{"formula": "Zn3CdMg2O6", "sg": "Cm", "case": "ε_biax = +0.5% in the (001) plane", "xc": "DFT-PBEsol", "strain-induced change in total energy [meV atom⁻¹]": 0.112, "average in-plane stress (σxx + σyy)/2 (tensile > 0) [GPa]": 0.473}
{"formula": "rutile SnO2", "sg": "P42/mnm", "case": "-0.8% uniaxial strain along [001]", "xc": "optB88-vdW", "strain-induced change in total energy [meV atom⁻¹]": 0.689, "uniaxial tensile stress (negative in compression) [GPa]": -2.152}
{"formula": "BiY2O2", "sg": "I4/mmm", "case": "ε_biax = +1.5% in the (001) plane", "xc": "DFT-r2SCAN", "strain-induced change in total energy [meV atom⁻¹]": 5.366, "average in-plane stress (σxx + σyy)/2 (tensile > 0) [GPa]": 2.754}
{"formula": "In2Al7Ni6", "sg": "R3", "case": "-1.2% uniaxial strain parallel to [1-100]", "xc": "PET-OMAD-S (machine-learned potential)", "strain-induced change in total energy [meV atom⁻¹]": 1.145, "uniaxial tensile stress (negative in compression) [GPa]": -2.151}
{"formula": "NbLi4O4", "sg": "I4/m", "case": "+3% uniaxial strain parallel to [100]", "xc": "DFT-PBE", "strain-induced change in total energy [meV atom⁻¹]": 2.223, "uniaxial tensile stress (negative in compression) [GPa]": 2.200}
{"formula": "Y3Ge6N11", "sg": "P4bm", "case": "+0.5% biaxial strain in the (001) plane", "xc": "PET-OMAD-S+D3(BJ) (machine-learned potential)", "strain-induced change in total energy [meV atom⁻¹]": 0.366, "average in-plane stress (σxx + σyy)/2 (tensile > 0) [GPa]": 0.850}
{"formula": "ordered CoGe0.25Si0.75", "sg": "R3", "case": "ε_biax = +0.75% in the (0001) plane", "xc": "DFT-PBEsol", "strain-induced change in total energy [meV atom⁻¹]": 1.580, "average in-plane stress (σxx + σyy)/2 (tensile > 0) [GPa]": 3.027}
{"formula": "Hf3SiO8", "sg": "C2/m", "case": "under biaxial strain of +2% in the (010) plane, other dimensions fixed", "xc": "DFT-PBE", "remark": "doubtful", "strain-induced change in total energy [meV atom⁻¹]": 11.53}